Simulation summary

We ran rVV10 on InGeCrF6 [P3] and found that its B0 is 22 GPa.
When LiNbOsSn [F-43m] is calculated with N12, the B0 is 184 GPa.
We ran LDA on MgZnSe2 [R-3m] and found that its B0 is 78 GPa.
When Ti2V2N3 [C2/m] is calculated with PBEsol, the B0 is 238 GPa.
When BaCdO2 [R-3m] is calculated with PBEsol, the B0 is 101 GPa.
When Ir4Sn3Pb5 [P-43m] is calculated with HSE06, the B0 is 109 GPa.
We ran SevenNet-l3i5 (machine-learned potential) on SrAu4ZnIn [I-4m2] and found that its B0 is 79 GPa.
When KLiCdTe2 [P3m1] is calculated with PET-MAD-S 1.6 (machine-learned potential), the B0 is 24 GPa.
When TaNbW6 [P4/mmm] is calculated with HSE06, the B0 is 297 GPa.
When HfZrTaCu [I4/mmm] is calculated with PET-OMat-S (machine-learned potential), the B0 is 128 GPa.
We ran PBEsol on Ga2B2P3Sb [R3m] and found that its B0 is 100 GPa.
We ran MACE-MPA-0 (machine-learned potential) on BiSbGeO5 [Cm] and found that its B0 is 46 GPa.
We ran PBEsol on TaTi2Mo3 [P4/mmm] and found that its B0 is 202 GPa.
We ran PBEsol on CaBe2P2 [P-3m1] and found that its B0 is 86 GPa.
When SnPb2SiO8 [C2/m] is calculated with PET-OMAD-S (machine-learned potential), the B0 is 165 GPa.
We ran PET-OMAD-S (machine-learned potential) on HfN [P6_3/mmc] and found that its B0 is 248 GPa. As measured, HfN (rock salt, Fm-3m) has a bulk modulus of 306 GPa (from single-crystal elastic constants).
We ran PBEsol on NbRuAl [P-6m2] and found that its B0 is 202 GPa.
We ran PBEsol on ZrTi2W [P4/mmm] and found that its B0 is 132 GPa.
When HfNb2Ti3N6 [P312] is calculated with MACE-MPA-0 (machine-learned potential), the B0 is 293 GPa.
We ran PBEsol on WTiSi2 [P2_1/m] and found that its B0 is 197 GPa.
When BaZnAsH [P4/nmm] is calculated with HSE06, the B0 is 44 GPa.
When Nb7Pt [P4/mmm] is calculated with GFN1-xTB (tight binding), the B0 is 109 GPa.
When PtO [P4_2/mmc] is calculated with PBEsol, the B0 is 214 GPa.
We ran PBEsol on Ag4SiGeTe6 [Cm] and found that its B0 is 49 GPa.
We ran HSE06 on BaPd2Ag4 [I4/mmm] and found that its B0 is 73 GPa.
When CoSiN2 [P6_3/mmc] is calculated with PBEsol, the B0 is 239 GPa.
We ran r2SCAN on Ba2InAlO5 [Imma] and found that its B0 is 114 GPa.
When VSTe [P3m1] is calculated with rVV10, the B0 is 33 GPa.
We ran HSE06 on Pt7Pd [Fm-3m] and found that its B0 is 265 GPa.
We ran PET-OMAD-S (machine-learned potential) on CuHg2InTe4 [I-42m] and found that its B0 is 44 GPa.
When YNi2Si2 [I4/mmm] is calculated with PET-OMAD-S (machine-learned potential), the B0 is 138 GPa.
We ran HSE06 on Sr6Mg3Zn2Cu [Cmmm] and found that its B0 is 22 GPa.